First-principles data

[DFT (PBEsol)] Be1 Te3 Zn2 [Cc]: volume = 25.8 Å³ per atom
[DFT-LDA] Pd1 S3 Si1 [C2/m], -0.75% [010] uniaxial strain: energy relative to the unstrained cell = 0.467 meV/atom, uniaxial stress, positive in tension = -1.047 GPa
[rev-vdW-DF2] Hf1 Zr2 [P6/mmm], -0.5% (0001) biaxial strain: volume = 22.2 Å³ per atom
[mBJ] Ge1 Si2 Sn1 [Fmm2], at 1 GPa: computed smallest direct gap = 0.726 eV
[HSE12s] Cu10 In1 Sn1 [C2/m], -1.6% (010) biaxial strain: density of states within about 0.4 eV of the Fermi level = 0.209 states/eV per atom
[HLE17] CuMoO4-III (remark: not the ground state): net magnetic moment = 0.17 μB per atom
[rev-vdW-DF2] AlB2N3 [Cm], -3% uniaxial strain along [100]: energy relative to the unstrained cell = 6.279 meV/atom, uniaxial stress, positive in tension = -7.579 GPa
[DD-r2SCANH] LaAgCdAs2 [P3m1], on the lattice of LaAgCdP2: computed smallest direct gap = 1.316 eV
[r2SCAN meta-GGA] Cd2 Mg1 O6 W1 [R3], at 10 GPa: volume = 10.9 Å³ per atom
[r2SCAN+D4] Al1 As2 Bi2 In3 [P3m1], with the lattice vectors of In3AlAs2Sb2: density of states within about 0.2 eV of the Fermi level = 0.083 states/eV per atom
[PET-MAD-S 1.6+D3(BJ) (machine-learned potential)] WAlO4 [C2/m], +1.5% shear strain between [100] and [010] (remark: without LO-TO splitting): highest zone-center phonon frequency = 898 cm⁻¹
[DFT (PBEsol)] c-BN, +3.6% [001] uniaxial strain: lowest optical phonon at the zone centre (negative if imaginary) = 1001 cm⁻¹